Computed values

Within DFT (PBEsol), KAgO2 (Cmcm) is found to have a relative energy vs. the Pmmm polymorph of -9.39 meV/atom.